DFT results

Formula	Symmetry	System	Functional	Remark	Result
cubic Ni2Y2O7(331)	Fd-3m, no. 227	spin-paired calculation	r2SCAN+U	may be polar	E_surf 1.5 J/m2
rhombohedral Au7Ta6C4	R-3m, no. 166	-	r²SCAN	-	volume per atom 15 Å3/atom
monoclinic Sn5ZrZnO13(40-3)	C2/m, no. 12	-	r²SCAN	may be polar	E_surf 1.2 J/m2
Ag7Au2	P-31m	(2-1-11) surface	r²SCAN	-	E_surf 0.9 J/m2
tetragonal SnIn2ZnN4(112)	I-4, no. 82	-	r2SCAN+rVV10	-	E_surf 1.9 J/m2
trigonal Ga3InNi3	P-3m1, no. 164	-	r²SCAN	-	magnetization M 0.0 Bohr magnetons per atom
tetragonal VBO4(100)	I-4, no. 82	-	r2SCAN+U+rVV10	-	E_surf 0.4 J/m2
monoclinic Sn4B2O11	P2, no. 3	-	r²SCAN	-	density ρ 5.71 g/cm^3; ΔE vs. competing phases 47 meV per atom; cohesive energy 5.35 eV/atom